Computed values

amorphous InGaZnO4 of low density (4.75 g/cm³), O atom (bonded to 1 In and 2 Ga; 3.24 Å from the defect) at an O vacancy (charge 0; the missing O was bonded to 1 In and 1 Ga; nearest metals In at 1.6 Å, Ga at 1.6 Å, In at 3.2 Å, Zn at 3.6 Å and Ga at 3.8 Å) / DFT-r2SCAN (remark: such values missed their lab check; a learned potential made the glass) / nuclear quadrupole coupling constant C_Q of ¹⁷O 5.32 MHz / EFG asymmetry parameter η 0.20